r²SCAN+rVV10 predicts that rs-GaN doped with 8.33 cation% Mg and 8.33 anion% O (stress-free, one quasi-random Ga44Mg4N44O4 cell) has a volume/cation of 18.73 Å^3. r²SCAN+rVV10 predicts that (Ca, Hf) co-doped layered hexagonal GaN with 4.17% Ca and 4.17% Hf on the cation sites, layers held flat (stress-free, one quasi-random Ga44Ca2Hf2N48 cell) has a volume/cation of 22.76 Å^3 and a ratio of the c to the a lattice parameter of 1.398. r²SCAN+rVV10 gives orthorhombic antipolar HfO$_{2}$ (space group No. 61, Pbca) containing dysprosium on 6.25% of its cation sites and charge-balancing oxygen vacancies on 1.56% of its O sites (stress-free, one quasi-random Hf30Dy2O63 cell) a volume/cation of 33.34 Å^3. r²SCAN+rVV10 predicts that tin-doped ZrO$_{2}$ in the polar Pca2_1 phase, Sn on 18.8% of cation sites (stress-free, one quasi-random Zr26Sn6O64 cell, uniform polarization reversal with oxygen crossing the cation planes, through Pbcm) has a volume per cation site at the transition state of 32.97 Å^3 and a theoretical energy gap (at the transition state) of 3.9 eV.